ZnLaSn [I4/mmm, No. 139], on the lattice of MgLaSn | DFT (PBEsol) | ħω_p (directional average): 2.755 eV | Drude ħω_p (ab-plane component): 2.997 eV | intraband plasma frequency ω$_{p}$ (E ∥ c): 2.189 eV | ρ × λ (directional average): 27.21 10⁻¹⁶ Ω m² | bulk resistivity × MFP, basal plane: 25.06 10⁻¹⁶ Ω m² | ρ$_{0λ}$ along c: 32.86 10⁻¹⁶ Ω m²
lead(II) titanate [Pm$\bar{3}$m, No. 221], on the lattice of PbWO3 | DFT (LDA) | lowest Γ-point phonon frequency excluding acoustic modes (imaginary reported as negative): -197.2 1/cm
NaZn2AlTe4 [I-42m] | DFT (r2SCAN) | formation energy: -0.65 eV atom⁻¹
alpha-Sr$_{2}$VO$_{4}$, +2% biaxial strain in the (001) plane | DFT (PBEsol) | magnetic moment per atom: 0.12 μB/atom
Ca2SnGeS4 [P2/m], on the lattice of Ca2SnGeSe4 | B3LYP | computed bandgap energy: 2.41 eV
SnGeO4 [Cmmm] | B1WC | computed bandgap energy: 2.61 eV
PoCl [C2/m, No. 12], +1.5% biaxial strain in the (001) plane | HSE06+D3(BJ) | computed direct gap E$_{g}$,dir: 0.989 eV
ZrRuZn [P$\bar{6}$2m, No. 189] | AM05 | density of electronic states g(E) within roughly 0.2 eV on either side of the Fermi level: 0.682 states/eV per atom
Ta2NbVS8 [Pmm2] | PBEsol+DMFT | highest long-lived on-site d-electron moment in the paramagnetic (PM) phase: 0.908 μB | maximum instantaneous local moment of a d shell: 1.950 μB | ratio of the quasiparticle effective mass to the band mass: 1.471
Lu2Sn2O7 [Fd-3m] | r²SCAN+D3(BJ)-ATM | computed direct gap E$_{g}$,dir: 3.501 eV
LaLuZrGa$_{2}$ [I$\bar{4}$m2, No. 119] | PET-OMat-S (machine-learned potential) | lowest Γ-point phonon frequency excluding acoustic modes (imaginary reported as negative): 61.58 1/cm
Sn2Zn2Se3Te [Cm] | DFT (r2SCAN) | computed direct gap E$_{g}$,dir: 0.902 eV